Calculated properties

With transition-state theory on HSE06-D3(BJ)//r2SCAN+rVV10, we obtain for the reaction FC6H4NH2 → C6H5FN* + H* (by N-H scission, opening one of the surface's Si-N bonds) on non-crystalline Si3N4 with 4.3 surface NH2 and 4.3 surface NH per square nanometer (surface cell area 1.16 nm², p = 10 Pa) (remark: r2SCAN+rVV10 missed its lab check on sticking probabilities; a lower path may exist; its edge-sharing tetrahedra may be unusually reactive; one patch of a glass that a learned potential made; the slab has a lower form) a log10 of the rate constant of the reverse reaction in s⁻¹ at 250 °C of 0.0.
With rev-vdW-DF2//r2SCAN+rVV10, we obtain for MoOCl4 adsorbed on a full inhibitor layer of butylphosphonic acid (bound by BuPO3H2 + OH* → PC4H10O3* + H2O; 5.4 per nm²) on amorphous Al2O3 surface with an OH density of 7.2 nm⁻² (simulation cell cross-section 1.11 nm²) (remark: not checked against measurements; one patch of a glass that a learned potential made; the reference layer relaxed to a lower form; the slab has a lower form) a non-dissociative adsorption energy (negative if bound) of -0.44 eV.
Calculations on an O atom (bonded to 3 In and 1 Ga; 2.35 Å from the defect) at an O vacancy (charge +2; the missing O was bonded to 2 In, 1 Ga and 1 Zn; nearest metals Zn at 2.1 Å, In at 2.4 Å, Ga at 2.5 Å, In at 2.7 Å and Zn at 3.3 Å) in amorphous In-Ga-Zn oxide (In:Ga:Zn = 3:1:1) with DFT-r2SCAN (remark: such values missed their lab check; a learned potential made the glass; includes a lasting rearrangement of the glass) yield a ¹⁷O quadrupolar coupling constant C_Q of -3.22 MHz and a η_Q of 0.42.
With r2SCAN+rVV10, we obtain for the reaction MoO2Cl2 → MoO2Cl* + Cl* at a full inhibitor layer of acetylacetone (enol) (bound by Hacac → C5H7O2* + H*; 2.6 per nm²) on bare (001) face of TiSi2 in the C54 structure (Strukturbericht notation) (simulation cell cross-section 1.57 nm²) (remark: not checked against measurements; other bonds change too; the inhibitors move aside, over an unknown barrier; the slab has a lower form) a ΔE_r for forming the adsorbed products from the non-interacting reactants of -1.92 eV.
With DFT-HSE06, we obtain for interstitial N in monoclinic HfO2 in P21/c (net spin 1 μB at charge +2 and 0 μB at charge +1) (remark: the host also self-traps holes; such barriers missed their lab check, and real ones can be far lower) a Marcus hole-capture barrier, q = +1 of 0.00 eV.
Calculations on the adsorbed product of the step O-SiMe2(NMe2)* + H → O-SiMe2(NMeCH2)* + H2 (earlier: SiMe2(NMe2)2 binds at O-H and loses NMe2 as HNMe2) on SiO2(101) (α-cristobalite, single SiOH: 4.9 nm⁻²) (0.61 nm⁻² coverage) with r2SCAN on r2SCAN+rVV10 geometries (remark: the product may have lower forms) yield an adsorbate-induced vacuum level shift relative to the adsorbate-free surface of -0.38 eV.
With scalar-relativistic r2SCAN, we obtain for a single gas-phase pair of neutral Ca and Co atoms (lowest electronic state found, interaction energy divided by the bare nuclear Coulomb repulsion) (remark: not checked against measurements) a screening function at an interatomic distance of 0.5 Å of 0.0655, a screening function at an interatomic distance of 0.6 Å of 0.0412 and a screening function at an interatomic distance of 0.7 Å of 0.0258.
Calculations on the aqueous half-reaction [Pt(OH)3(H2O)3]⁺ + 2 e⁻ ⇌ [Pt(OH)3(H2O)]⁻ + 2 H2O with ωB97M-V/C-PCM//B3LYP-D4 with no outer waters and a literature proton hydration energy (remark: the same calculation in ωB97M-V/SMD missed its lab check) yield an E° vs SHE of 0.83 V.